First-principles data

Li₆HfZr₂N₆ (space group P3̄1m) | r²SCAN | V/N 10 Å³/atom